Calculated properties

r2SCAN+rVV10 with HSE06 band edges predicts that cubic ZnAl2O4 (110) grown on orthorhombic BaZnF4 (010) has a valence offset (film less substrate) of 2.18 eV and a conduction offset (film less substrate) of 1.05 eV.
r2SCAN+rVV10 with HSE06 band edges gives tetragonal Cu2HgGeS4 (001) grown on tetragonal Ga2AsP (100) [zincblende (110)], coincidence cell 2 a valence offset (film less substrate) of -0.164 eV and a conduction offset (film less substrate) of -0.840 eV.
r2SCAN+rVV10 with HSE06 band edges gives orthorhombic Sb2Se3 (100) grown on cubic AlAs (110) a valence offset (film less substrate) of -0.434 eV and a conduction offset (film less substrate) of -1.07 eV.
r2SCAN+rVV10 with HSE06 band edges gives cubic Dy2O3 (110) grown on tetragonal ZrO2 (100) (remark: 4f levels left out) a valence offset (film less substrate) of -0.101 eV and a conduction offset (film less substrate) of -0.301 eV.